{"formula": "FeTeSe", "sg": "P213", "case": "no spin", "xc": "r²SCAN", "calculated energy band gap [eV]": 0.36}
{"formula": "CsLiO2Zn", "sg": "I-4m2", "xc": "HSE", "calculated energy band gap [eV]": 4.15}
{"formula": "LiLuO6Ti2", "sg": "R3", "xc": "r²SCAN", "calculated energy band gap [eV]": 4.03}
{"formula": "AuCl7Er2", "sg": "C2", "xc": "HSE", "remark": "4f levels left out", "calculated energy band gap [eV]": 4.83}
{"formula": "KO7V2Yb", "sg": "C2", "xc": "r²SCAN", "calculated energy band gap [eV]": 0.92}
{"formula": "FeIrSb2Ti2", "sg": "R3m", "xc": "r²SCAN", "calculated energy band gap [eV]": 0.00}
{"formula": "AgBiF4", "sg": "I41/amd", "xc": "HSE", "calculated energy band gap [eV]": 4.78}
{"formula": "MgCoNi", "sg": "Amm2", "xc": "r²SCAN", "calculated energy band gap [eV]": 0.00}